HSE06 hybrid DFT run on BiSr₈Sb₅ (I-4), neutral antisite Bi on the Sb sublattice (Bi_Sb) (site 1 of 2), 28 atoms per supercell finished: density of states within about 0.4 eV of the Fermi level = 0.637 states/eV per atom
r2SCAN+SOC run on Bi₂RuSc₆ (P-62m), neutral vacant Sc site (Va_Sc) (12-fold site), 27 atoms per supercell finished: density of states within about 0.4 eV of the Fermi level = 0.864 states/eV per atom
DFT (PBEsol) run on Sc2PBi (R3m), neutral Bi interstitial, 28-atom cell finished: density of states within about 0.4 eV of the Fermi level = 0.504 states/eV per atom
DFT (PBEsol) run on Ni₂PdPt (R-3m) finished: density of states within about 0.4 eV of the Fermi level = 1.517 states/eV per atom, spin polarisation near the Fermi level = -42.94 %, largest spin moment on one atom = 0.740 μB
DFT (PBEsol) run on Ga₁₅LiNb₂₀ (Amm2) finished: density of states within about 0.4 eV of the Fermi level = 0.536 states/eV per atom
r2SCAN+D3(BJ) run on MoTaS₃Te (Pm), Cl-for-S substitution (Cl_S) (site 1 of 6), 1 of 12 replaced finished: density of states within about 0.4 eV of the Fermi level = 0.423 states/eV per atom
DFT (PBEsol) run on In5Te2SeS2 (C2/m), neutral S interstitial, 30-atom cell finished: density of states within about 0.4 eV of the Fermi level = 0.350 states/eV per atom
SG4 run on YRh4B4 (P42/nmc) finished: density of states within about 0.4 eV of the Fermi level = 0.416 states/eV per atom